Calculated properties

## elpasolite CLLC
optB88-vdW results
calculated bandgap: 4.67 eV